Formula & Symmetry & Method & Remark & Formation energy per atom [eV atom⁻¹] \\
\hline
Li$_2$PtS$_2$ & Cmc2$_1$ & r2SCAN meta-GGA & - & -1.05 \\
LiScCu4 & F-43m & HSE06 hybrid DFT & - & -0.14 \\
In$_4$AlSb$_5$ & R3m & DFT (PBEsol) & - & -0.07 \\
magnesium orthogermanate & Cmc2$_1$ & MACE-MPA-0+D3(BJ) (machine-learned potential) & - & -2.49 \\
Mg$_3$Cd$_2$HgTe$_6$ & P3m1 & DFT-LDA & doubtful: it includes the strain energy of another functional's geometry & -0.55 \\
Mg6Zr2NbPb3 & C2/m & MACE-MPA-0 (machine-learned potential) & - & -0.03 \\
Rb$_2$MnSnS$_4$ & I$\bar{4}$2m & SevenNet-l3i5 (machine-learned potential) & - & -0.82 \\
TlHfS$_2$Cl & P2$_1$/m & PET-OMAD-S (machine-learned potential) & - & -1.36 \\
B$_3$AlP$_2$Sb$_2$ & P3m1 & DFT-LDA & doubtful: it includes the strain energy of another functional's geometry & 0.13 \\
LaAuSi$_2$ & R$\bar{3}$m & AM05 & - & -0.56 \\
K4Be4AsP3 & Imm2 & DFT-LDA & - & -0.46 \\
Hf$_3$TiRh$_4$Sb$_4$ & P$\bar{4}$3m & DFT (PBEsol) & - & -0.92 \\